PET-OMat-S (machine-learned potential) gives trigonal TaCrGaC [P-3m1] an incompressibility of 165 GPa.
PET-MAD-S 1.6+D3(BJ) (machine-learned potential) predicts that rhombohedral TiSiC₂ [R3m] has an incompressibility of 189 GPa.
HSE gives Ca2Pt2SiGe [P21] an incompressibility of 84 GPa.
HSE predicts that monoclinic KRb₅Br₆ [Cm] has an incompressibility of 13 GPa.
PET-OMAD-S (machine-learned potential) gives Ag2Au6Sn [Immm] an incompressibility of 130 GPa.
r²SCAN predicts that MgS [Cmc21] has an incompressibility of 61 GPa. Experiment gives MgS (Fm-3m) a bulk modulus of 78.9 GPa.
MACE-MPA-0 (machine-learned potential) gives tetragonal MnReIr₈ [P4/m] an incompressibility of 340 GPa.
GGA-PBEsol predicts that Pd2Ag7 [P-31m] has an incompressibility of 136 GPa.